{"compound": "Fe1 Ga1 Mn1 V1 (110) surface", "space_group": "F4̄3m, No. 216", "system": "film thickness 6.0 Å", "method": "DFT (PBEsol)", "remark": "doubtful", "surface energy per unit area [J/m^2]": 2.54}
{"compound": "Mo1 Nb1 W4 (112̄0) surface", "space_group": "P3m1, No. 156", "system": "film thickness 4.5 Å", "method": "r²SCAN+SOC", "remark": "doubtful: it includes the strain energy of another functional's geometry", "surface energy per unit area [J/m^2]": 3.19}
{"compound": "cobalt metal (0001) surface", "space_group": "P6/mmm, No. 191", "system": "film thickness 10.4 Å", "method": "DFT (PBEsol)", "surface energy per unit area [J/m^2]": 2.65, "measured": "Co (Fm-3m): mean surface energy 1.95 J/m² (solid-vapour, near melting point)"}
{"compound": "cobalt arsenide sulfide (010) surface", "space_group": "Pmn2₁, No. 31", "system": "film thickness 13.6 Å", "method": "SevenNet-l3i5 (machine-learned potential)", "surface energy per unit area [J/m^2]": 1.67}
{"compound": "Cs2 F6 Rb1 Sc1 (110) surface", "space_group": "Fm3̄m, No. 225", "system": "film thickness 9.9 Å", "method": "DFT (PBEsol)", "surface energy per unit area [J/m^2]": 0.28}
{"compound": "AlB2-type yttrium diboride (101̄1) surface", "system": "film thickness 6.8 Å", "method": "DFT-LDA", "remark": "doubtful: it includes the strain energy of another functional's geometry", "surface energy per unit area [J/m^2]": 2.16}
{"compound": "carborundum (010) surface", "space_group": "Amm2, No. 38", "system": "film thickness 6.3 Å", "method": "DFT (PBEsol)", "surface energy per unit area [J/m^2]": 2.53, "measured": "SiC (hexagonal, P63mc): mean surface energy 3 J/m²"}
{"compound": "Pd7 Pt2 (101̄0) surface", "space_group": "P6̄2m, No. 189", "system": "film thickness 13.1 Å", "method": "HISS", "remark": "doubtful: it includes the strain energy of another functional's geometry", "surface energy per unit area [J/m^2]": 1.38}
{"compound": "RbLiZnO2", "space_group": "C2/m", "system": "(110) surface, 12.7 Å film", "method": "SevenNet-0 (machine-learned potential)", "surface energy per unit area [J/m^2]": 0.63}
{"compound": "Fe9 Pd2 Pt1 (0001) surface", "space_group": "P3̄m1, No. 164", "system": "film thickness 6.4 Å", "method": "EAM (force field)", "surface energy per unit area [J/m^2]": 1.43}
{"compound": "lanthanum yttriate (101̄1) surface", "space_group": "P6/mmm, No. 191", "system": "film thickness 8.1 Å", "method": "DFT (PBEsol)", "surface energy per unit area [J/m^2]": 0.74}
{"compound": "Hf1 O6 V2 (110) surface", "space_group": "C2/m, No. 12", "system": "film thickness 9.7 Å", "method": "HSE06 hybrid DFT", "surface energy per unit area [J/m^2]": 0.94}
{"compound": "calcium triphosphide (110) surface", "space_group": "C2/m, No. 12", "system": "film thickness 10.6 Å", "method": "HSE06 hybrid DFT", "remark": "doubtful: it includes the strain energy of another functional's geometry", "surface energy per unit area [J/m^2]": 0.97}
{"compound": "As1 Np1 S1 (100) surface", "space_group": "P4/nmm, No. 129", "system": "film thickness 5.7 Å", "method": "SOGGA", "remark": "doubtful: it includes the strain energy of another functional's geometry", "surface energy per unit area [J/m^2]": 1.44}
{"compound": "La2 Ni1 Sn4 (010) surface", "space_group": "Amm2, No. 38", "system": "film thickness 6.8 Å", "method": "r2SCAN meta-GGA", "surface energy per unit area [J/m^2]": 1.10}
{"compound": "SrAgZn2In", "space_group": "Imm2", "system": "(010) surface, 8.7 Å film", "method": "MACE-MPA-0 (machine-learned potential)", "surface energy per unit area [J/m^2]": 0.62}
{"compound": "Fe2HfSi2", "space_group": "Pbcm", "system": "(010) surface, 13.9 Å film", "method": "optB86b-vdW", "remark": "doubtful: it includes the strain energy of another functional's geometry", "surface energy per unit area [J/m^2]": 2.61}
{"compound": "Ir1 O4 W1 (010) surface", "space_group": "Cmmm, No. 65", "system": "film thickness 13.4 Å", "method": "DFT-LDA", "surface energy per unit area [J/m^2]": 1.40}
{"compound": "elemental manganese (0001) surface", "space_group": "P6₃/mmc, No. 194", "system": "film thickness 9.9 Å", "method": "WC", "remark": "doubtful: it includes the strain energy of another functional's geometry", "surface energy per unit area [J/m^2]": 2.98}
{"compound": "BeZnGe2As4", "space_group": "I-42m", "system": "(100) surface, 8.3 Å film", "method": "PET-MAD-S 1.6 (machine-learned potential)", "surface energy per unit area [J/m^2]": 1.08}
{"compound": "Cd2 Se1 Te2 Zn1 (010) surface", "space_group": "Cmc2₁, No. 36", "system": "film thickness 11.4 Å", "method": "HSE06 hybrid DFT", "surface energy per unit area [J/m^2]": 0.24}
{"compound": "In1 N1 Sr1 (100) surface", "space_group": "P4/nmm, No. 129", "system": "film thickness 7.7 Å", "method": "DFT (PBEsol)", "surface energy per unit area [J/m^2]": 0.86}
{"compound": "Cu2 La1 P2 (100) surface", "space_group": "P4/nmm, No. 129", "system": "film thickness 4.2 Å", "method": "PET-MAD-S 1.6 (machine-learned potential)", "surface energy per unit area [J/m^2]": 0.88}
{"compound": "TaMn2Ge", "space_group": "Fm-3m", "system": "(110) surface, 10.4 Å film", "method": "DFT-LDA", "remark": "doubtful: it includes the strain energy of another functional's geometry", "surface energy per unit area [J/m^2]": 2.56}
{"compound": "Ag2 Au2 Mg3 (0001) surface", "space_group": "R3̄m, No. 166", "system": "film thickness 13.4 Å", "method": "HISS", "remark": "doubtful: it includes the strain energy of another functional's geometry", "surface energy per unit area [J/m^2]": 0.93}
{"compound": "Ca2 Mg1 Ni2 (100) surface", "space_group": "Immm, No. 71", "system": "film thickness 12.4 Å", "method": "DFT (PBEsol)", "surface energy per unit area [J/m^2]": 1.01}
{"compound": "Mo1 O6 Sc2 (001) surface", "space_group": "P4₂/mnm, No. 136", "system": "film thickness 4.6 Å", "method": "r²SCAN+D3(BJ)-ATM", "surface energy per unit area [J/m^2]": 1.82}
{"compound": "Hg1 Sb2 (110) surface", "space_group": "I4₁/amd, No. 141", "system": "film thickness 10.3 Å", "method": "rMS-RPBEl", "remark": "doubtful: it includes the strain energy of another functional's geometry", "surface energy per unit area [J/m^2]": 0.39}
{"compound": "F6 Mo1 Zn1 (112̄0) surface", "space_group": "R3̄, No. 148", "system": "film thickness 10.4 Å", "method": "r²SCAN+rVV10", "surface energy per unit area [J/m^2]": 0.75}
{"compound": "In3 Ir2 Ti1 Zr2 (010) surface", "space_group": "Amm2, No. 38", "system": "film thickness 19.3 Å", "method": "DFT (PBEsol)", "surface energy per unit area [J/m^2]": 1.94}
{"compound": "Ga1 Ni2 Y2 (100) surface", "space_group": "Immm, No. 71", "system": "film thickness 4.1 Å", "method": "HSE12s", "remark": "doubtful: it includes the strain energy of another functional's geometry", "surface energy per unit area [J/m^2]": 1.35}
{"compound": "yttrium disulfide (001) surface", "space_group": "P2₁/c, No. 14", "system": "film thickness 15.4 Å", "method": "optB86b-vdW", "remark": "doubtful: it includes the strain energy of another functional's geometry", "surface energy per unit area [J/m^2]": 1.03}